Formula, Space group, System, Functional, Remark, Formation energy [eV]
trigonal Al1 Mo2 N4 W1, "P3m1, no. 156", "neutral N vacancy (V_N) (next to 1 Mo and 3 W), vs. pure elements, 32 atoms/cell", r2SCAN, -, 1.1
tetragonal Al1 Nb2 Ru3, "P4/mmm, no. 123", "neutral Ru vacancy (V_Ru) (8-fold site), vs. pure elements, 24 atoms/cell", r²SCAN+D3(BJ)-ATM+SOC, doubtful: it includes the strain energy of another functional's geometry, 1.4
rhombohedral As1 P3, "R3, no. 146", "neutral As vacancy (V_As), supercell of 36 atoms, under phosphorus-rich conditions", HSE06, doubtful: it includes the strain energy of another functional's geometry, 3.1
rhombohedral tungsten diboride, "R-3m, no. 166", "neutral O interstitial (O_i), supercell of 36 atoms, under boron-rich conditions", HSE06, doubtful: it includes the strain energy of another functional's geometry, 1.3
tetragonal As2 Hf1 Mn1 O8, "I-4m2, no. 119", "neutral As vacancy (V_As) (site 1 of 2), vs. pure elements, 36 atoms/cell", r2SCAN, not the ground state; doubtful, 6.4
FeCoSi, P-62m, "neutral Fe vacancy, 27-atom cell, from the pure elements", MS-PBEl, doubtful: it includes the strain energy of another functional's geometry, 1.8
monoclinic Bi2 Mn1 Sr1, "C2, no. 5", "neutral Bi vacancy (V_Bi) (8-fold site), vs. pure elements, 32 atoms/cell", vdW-DF2, doubtful: it includes the strain energy of another functional's geometry, 0.0
hexagonal ordered NbW0.5Mo0.5Se4, "P-6m2, no. 187", "neutral F interstitial (F_i), vs. pure elements, 36 atoms/cell", r²SCAN+D3(BJ)-ATM, doubtful: it includes the strain energy of another functional's geometry, -1.0
triclinic In7 Rh4 Y3, "P-1, no. 2", "neutral Y-on-Rh antisite defect (Y_Rh) (9-fold site), vs. pure elements, 28 atoms/cell", r2SCAN, -, 1.9
tetragonal H4 Pt1 Sr2, "I4/mmm, no. 139", "neutral H vacancy (V_H) (12-fold site), vs. pure elements, 35 atoms/cell", r2SCAN, -, 0.4
trigonal ordered In0.375Ga0.625Se0.75S0.25, "P3m1, no. 156", "neutral Ga-on-In antisite defect (Ga_In) (site 3 of 3), vs. pure elements, 48 atoms/cell", r2SCAN, doubtful: it includes the strain energy of another functional's geometry, -0.3
monoclinic C1 Hf5 N5 Ti1, "Pm, no. 6", "neutral N vacancy (V_N) (site 1 of 5), vs. pure elements, 24 atoms/cell", HSE06, doubtful: it includes the strain energy of another functional's geometry, 3.1
orthorhombic S8 Ta1 W3, "Imm2, no. 44", "neutral W vacancy (V_W) (site 2 of 2), vs. pure elements, 24 atoms/cell", optB88-vdW, doubtful: it includes the strain energy of another functional's geometry, 4.8
monoclinic Ge7 S1 Se2 Te4, "Cm, no. 8", "neutral Se-on-Te antisite defect (Se_Te) (site 3 of 4), vs. pure elements, 42 atoms/cell", HSE06, doubtful: it includes the strain energy of another functional's geometry, -0.2
MgIn9Ga2, P4/mmm, "neutral In vacancy (site 3 of 4), 24-atom cell, from the pure elements", r2SCAN, doubtful: it includes the strain energy of another functional's geometry, 0.3
cubic Ir7 Ru1, "Fm-3m, no. 225", "neutral Ru vacancy (V_Ru), supercell of 32 atoms, under iridium-rich conditions", OFR2, doubtful: it includes the strain energy of another functional's geometry, 1.3